Simulation summary

Task: estimate the DFT-r2SCAN result for Fe7Ga (#139).
Answer: a-axis lattice constant 4.065 angstrom, unit cell dimension c 11.51 angstrom, mass density 8.043 g cm⁻³, nearest-neighbor distance averaged over all atoms 2.475 angstrom, shortest Fe nearest-neighbour distance 2.462 angstrom and maximum distance from Fe to its first-shell neighbors 2.949 angstrom

Q: What does DFT-HSE06 give for Mg4TeSe3 (#221) (+1% biaxial strain in the (111) plane)?
A: The a-axis lattice constant is 5.624 angstrom, the mass density is 4.311 g cm⁻³, the nearest-neighbor distance averaged over all atoms is 2.812 angstrom, the shortest Mg nearest-neighbour distance is 2.812 angstrom, the maximum distance from Mg to its first-shell neighbors is 2.812 angstrom and the lattice strain perpendicular to the (111) planes is -0.575 %.

Task: estimate the DFT-r2SCAN result for 3C-AlN (-0.5% uniaxial strain along [111]).
Answer: a-axis lattice constant 4.362 angstrom, mass density 3.280 g cm⁻³, nearest-neighbor distance averaged over all atoms 1.885 angstrom, shortest Al nearest-neighbour distance 1.885 angstrom, maximum distance from Al to its first-shell neighbors 1.890 angstrom and mean lateral strain ε_lat 0.073 %
When unstrained AlN (P63mc) is measured, the density is 3.3 g/cm³ (ceramic, AlN > 97%). When unstrained AlN (zincblende, F-43m) is measured, a = 4.37 Å.

Q: What does DFT-r2SCAN give for Sc3Co2Ni (P4/mmm)?
A: The a-axis lattice constant is 3.154 angstrom, the unit cell dimension c is 9.386 angstrom, the mass density is 5.540 g cm⁻³, the nearest-neighbor distance averaged over all atoms is 2.710 angstrom and the average nearest-neighbor distance around Co (CN = 14) is 2.903 angstrom.